amorphous Ta2O5-Bi2O3 (molar ratio 71:29) was studied in r²SCAN+rVV10 (remark: a learned potential made the glass), where its Cahill minimum lattice thermal conductivity at 300 K equals 0.66 W/m-K, its glass-limit thermal conductivity from Cahill's formula for T ≫ ΘD equals 0.70 W/m-K, its longitudinal speed of sound equals 3.49 km s⁻¹ and its shear wave velocity equals 1.95 km s⁻¹. amorphous Sb18As8Te47Se27 was studied in r²SCAN+rVV10 (remark: a learned potential made the glass; its conductivities tend to be high), where its Cahill minimum lattice thermal conductivity at 300 K equals 0.24 W/m-K, its glass-limit thermal conductivity from Cahill's formula for T ≫ ΘD equals 0.24 W/m-K, its longitudinal speed of sound equals 2.18 km s⁻¹ and its shear wave velocity equals 1.17 km s⁻¹. amorphous Si67N33 at 2.327 g/cm³ was studied in r²SCAN+rVV10 (remark: a learned potential made the glass), where its Cahill minimum lattice thermal conductivity at 300 K equals 1.2 W/m-K, its glass-limit thermal conductivity from Cahill's formula for T ≫ ΘD equals 1.6 W/m-K, its longitudinal speed of sound equals 8.24 km s⁻¹ and its shear wave velocity equals 5.03 km s⁻¹. amorphous Ge50S35Te15 was studied in r²SCAN+rVV10 (remark: a learned potential made the glass; its conductivities tend to be high), where its Cahill minimum lattice thermal conductivity at 300 K equals 0.41 W/m-K, its glass-limit thermal conductivity from Cahill's formula for T ≫ ΘD equals 0.42 W/m-K, its longitudinal speed of sound equals 3.11 km s⁻¹ and its shear wave velocity equals 1.76 km s⁻¹. Within r²SCAN+rVV10, amorphous SiO2-SrO (molar ratio 65:35) (remark: a learned potential made the glass) is found to have a Cahill minimum lattice thermal conductivity at 300 K of 0.87 W/m-K, a glass-limit thermal conductivity from Cahill's formula for T ≫ ΘD of 0.96 W/m-K, a longitudinal speed of sound of 4.92 km s⁻¹ and a shear wave velocity of 2.71 km s⁻¹. Within r²SCAN+rVV10, amorphous B62N29C9 at 3.236 g/cm³ (remark: a learned potential made the glass; the glass is under strong stress) is found to have a Cahill minimum lattice thermal conductivity at 300 K of 1.9 W/m-K, a glass-limit thermal conductivity from Cahill's formula for T ≫ ΘD of 5.6 W/m-K, a longitudinal speed of sound of 15.2 km s⁻¹ and a shear wave velocity of 9.26 km s⁻¹. Within r²SCAN+rVV10, amorphous TiO2-doped HfO2 (21 mol% TiO2) (remark: a learned potential made the glass) is found to have a Cahill minimum lattice thermal conductivity at 300 K of 0.97 W/m-K, a glass-limit thermal conductivity from Cahill's formula for T ≫ ΘD of 1.1 W/m-K, a longitudinal speed of sound of 5.04 km s⁻¹ and a shear wave velocity of 2.63 km s⁻¹. Within r²SCAN+rVV10, amorphous ZrO2-La2O3-BaO-GeO2 (molar ratio 49.4:23.5:18.5:8.6) (remark: a learned potential made the glass) is found to have a Cahill minimum lattice thermal conductivity at 300 K of 0.79 W/m-K, a glass-limit thermal conductivity from Cahill's formula for T ≫ ΘD of 0.86 W/m-K, a longitudinal speed of sound of 4.79 km s⁻¹ and a shear wave velocity of 2.46 km s⁻¹.